First-principles data

formula	system	functional	remark	binding energy (positive if bound) relative to 2 separate atoms of interstitial H 9.1 Å into the In0.5Ga0.5As (Fermi level at the VBM of In0.5Ga0.5As) [eV]	binding energy (positive if bound) relative to 2 separate atoms of interstitial H 9.1 Å into the In0.5Ga0.5As (Fermi level at mid-gap of In0.5Ga0.5As) [eV]	binding energy (positive if bound) relative to 2 separate atoms of interstitial H 9.1 Å into the In0.5Ga0.5As (Fermi level at the CBM of In0.5Ga0.5As) [eV]
2 H at a regular As–As bond near the interface of Al2O3 on In0.5Ga0.5As(001) with an As-terminated surface	within In0.5Ga0.5As at 1.2 Å from interface 2, formed by Al2O3 and the lower In0.5Ga0.5As(001) surface terminated by arsenic	r2SCAN	one site in one model; a lower state of another sort isn't counted; not checked against measurements	2.12	2.31	2.50